CCSD(T)//ωB97X-D3(BJ) run on the gas-phase dissociative ionization e⁻ + GeF3(OH) → GeF2(OH) + F⁺ + 2 e⁻ (remark: not checked against measurements) finished: thermochemical threshold at 0 K = 22.82 eV
B2GP-PLYP-D3(BJ)//ωB97X-D3(BJ) run on gas-phase dissociative electron attachment e⁻ + CH2(SiMe3)2 → (CH3)2SiCH2Si(CH3)3 + CH3⁻, parent molecule: bis(trimethylsilyl)methane (remark: not checked against measurements) finished: thermochemical threshold at 0 K = 3.87 eV
PBE0-D3(BJ)//ωB97X-D3(BJ) run on gas-phase dissociative ionization e⁻ + CF3NO → CF2NO⁺ (much stretched) + F + 2 e⁻, parent molecule: trifluoronitrosomethane (remark: a ground state's spin is unsure; DFT may falsely share the charge between the ion's pieces) finished: thermochemical threshold at 0 K = 13.90 eV
ωB97M-V//ωB97X-D3(BJ) run on HfCl2⁻ formation by electron attachment to gas-phase HfOCl2 with loss of a neutral oxygen atom (remark: not checked against measurements) finished: thermochemical threshold at 0 K = 5.83 eV
B2GP-PLYP-D3(BJ)//ωB97X-D3(BJ) run on electron-induced loss of a singly charged hydrogen cation from gas-phase SnH2(NH3) leaving neutral SnH(NH3) and 2 free electrons (remark: not checked against measurements) finished: thermochemical threshold at 0 K = 16.25 eV
ωB97M-V//ωB97X-D3(BJ) run on dissociative ionization of gaseous AcOH to HOCO⁺ + CH3 + 2e⁻ by electron impact, parent molecule: acetic acid finished: thermochemical threshold at 0 K = 12.05 eV
PBE0-D3(BJ)//ωB97X-D3(BJ) run on gas-phase dissociative ionization e⁻ + TiCl2(OEt) → TiCl(OEt) + Cl⁺ + 2 e⁻ (remark: not checked against measurements) finished: thermochemical threshold at 0 K = 17.68 eV
ωB97M-V//ωB97X-D3(BJ) run on dissociative electron ionisation of an isolated MoSF4 molecule into MoF4⁺, atomic sulfur and 2 outgoing electrons (remark: not checked against measurements; unsure, as CCSD(T) disagrees) finished: thermochemical threshold at 0 K = 12.99 eV
PBE0-D3(BJ)//ωB97X-D3(BJ) run on gas-phase ion-pair formation e⁻ + WO(OMe) → WO⁻ + OCH3⁺ (rearranged) + e⁻ (remark: not checked against measurements) finished: thermochemical threshold at 0 K = 10.81 eV
PBE0-D3(BJ)//ωB97X-D3(BJ) run on fragmentation of an isolated RuH(PF3)4 molecule into RuH(PF3)3⁻ and PF3 upon electron attachment (remark: not checked against measurements) finished: thermochemical threshold at 0 K = -0.95 eV
ωB97M-V//ωB97X-D3(BJ) run on the gas-phase ion-pair formation e⁻ + FeOCl2 → FeCl2⁺ + O⁻ + e⁻ (remark: not checked against measurements; unsure, as CCSD(T) disagrees) finished: thermochemical threshold at 0 K = 10.71 eV
ωB97M-V//ωB97X-D3(BJ) run on the gas-phase ion-pair formation e⁻ + SbCl2(SMe) → SbCl2⁺ + SMe⁻ + e⁻ (remark: not checked against measurements) finished: thermochemical threshold at 0 K = 9.03 eV
PBE0-D3(BJ)//ωB97X-D3(BJ) run on the gas-phase dissociative ionization e⁻ + Al(CF3)Cl2 → Al(CF3)Cl⁺ (rearranged) + Cl + 2 e⁻ (remark: not checked against measurements) finished: thermochemical threshold at 0 K = 11.53 eV
PBE0-D3(BJ)//ωB97X-D3(BJ) run on the gas-phase ion-pair formation e⁻ + TiBr4 → TiBr3⁺ + Br⁻ + e⁻ (remark: not checked against measurements) finished: thermochemical threshold at 0 K = 8.58 eV
r2SCAN-D4//ωB97X-D3(BJ) run on gas-phase ion-pair formation e⁻ + FeCpH → FeCp⁺ + H⁻ + e⁻ (remark: not checked against measurements) finished: thermochemical threshold at 0 K = 9.08 eV
PBE0-D3(BJ)//ωB97X-D3(BJ) run on electron ionization of gaseous MoCl2(CO)3 with neutral loss of MoCl2(CO)2 to leave CO⁺ and 2 free electrons (remark: not checked against measurements; a ground state's spin is unsure) finished: thermochemical threshold at 0 K = 15.00 eV
CCSD(T)//ωB97X-D3(BJ) run on ion-pair production in the gas phase (e + ZrO2 → ZrO⁺ + O⁻ + e) (remark: not checked against measurements) finished: thermochemical threshold at 0 K = 11.92 eV
ωB97M-V//ωB97X-D3(BJ) run on Mo(CO)5⁻ formation from gaseous Mo(CO)5(OH2) by electron-induced dipolar dissociation with loss of H2O⁺ (remark: not checked against measurements) finished: thermochemical threshold at 0 K = 11.45 eV
CCSD(T)//ωB97X-D3(BJ) run on dissociative ionization of gaseous SnCl2(AsH3) to SnCl2⁺ + AsH3 + 2e⁻ by electron impact (remark: not checked against measurements) finished: thermochemical threshold at 0 K = 10.31 eV
CCSD(T)//ωB97X-D3(BJ) run on gas-phase dissociative electron attachment e⁻ + nPrCOOH → CH2C(O)OH⁻ + C2H5, parent molecule: butyric acid (remark: not checked against measurements) finished: thermochemical threshold at 0 K = 1.88 eV
ωB97M-V//ωB97X-D3(BJ) run on dissociative electron ionisation of an isolated SiBrI3 molecule into SiBrI2⁺, atomic iodine and 2 outgoing electrons (remark: not checked against measurements) finished: thermochemical threshold at 0 K = 10.14 eV
B2GP-PLYP-D3(BJ)//ωB97X-D3(BJ) run on gas-phase dissociative electron attachment e⁻ + Zr(NH2)2(NMe2) → Zr(NH2)(NMe2) + NH2⁻ (remark: not checked against measurements; a ground state's spin is unsure) finished: thermochemical threshold at 0 K = 3.91 eV
PBE0-D3(BJ)//ωB97X-D3(BJ) run on the gas-phase dissociative ionization e⁻ + GeMe3(SiH3) → GeMe3⁺ + SiH3 + 2 e⁻ (remark: not checked against measurements) finished: thermochemical threshold at 0 K = 9.35 eV
B2GP-PLYP-D3(BJ)//ωB97X-D3(BJ) run on electron ionization of gaseous ZnCl(NH2) with neutral loss of ZnCl to leave NH2⁺ and 2 free electrons (remark: not checked against measurements) finished: thermochemical threshold at 0 K = 14.54 eV
r2SCAN-D4//ωB97X-D3(BJ) run on fragmentation of an isolated Mg(OH)2 molecule into Mg(OH)⁻ and OH upon electron attachment (remark: not checked against measurements) finished: thermochemical threshold at 0 K = 3.46 eV
r2SCAN-D4//ωB97X-D3(BJ) run on the gas-phase dissociative electron attachment e⁻ + Te(SiMe3)F → TeF + SiMe3⁻ (remark: not checked against measurements) finished: thermochemical threshold at 0 K = 2.03 eV
PBE0-D3(BJ)//ωB97X-D3(BJ) run on gas-phase dissociative ionization e⁻ + Hdmae → NMe2⁺ + CH2CH2OH + 2 e⁻, parent molecule: 2-dimethylaminoethanol (remark: a ground state's spin is unsure; the ion is taken intact, though it has a lower isomer) finished: thermochemical threshold at 0 K = 11.93 eV
CCSD(T)//ωB97X-D3(BJ) run on gas-phase dissociative electron attachment e⁻ + YH(NHMe)2 → Y(NHMe)2 + H⁻ (remark: not checked against measurements) finished: thermochemical threshold at 0 K = 2.29 eV
PBE0-D3(BJ)//ωB97X-D3(BJ) run on dissociative ionization of gaseous AlCl(NH3) to AlCl⁺ + NH3 + 2e⁻ by electron impact (remark: not checked against measurements) finished: thermochemical threshold at 0 K = 9.64 eV
CCSD(T)//ωB97X-D3(BJ) run on gas-phase ion-pair formation e⁻ + SnH3(SiMe3) → SnH2(SiMe3)⁺ + H⁻ + e⁻ (remark: not checked against measurements) finished: thermochemical threshold at 0 K = 9.09 eV
PBE0-D3(BJ)//ωB97X-D3(BJ) run on electron-induced heterolysis Co(SiCl3)(CO)2 → Co(CO)2⁺ + SiCl3⁻ in the gas phase (remark: not checked against measurements; a ground state's spin is unsure) finished: thermochemical threshold at 0 K = 6.22 eV
CCSD(T)//ωB97X-D3(BJ) run on ion-pair production in the gas phase (e + RuF3Cl → RuF2Cl⁺ + F⁻ + e) (remark: not checked against measurements; some of this molecule's thresholds have a large triples correction; a ground state's spin is unsure) finished: thermochemical threshold at 0 K = 10.09 eV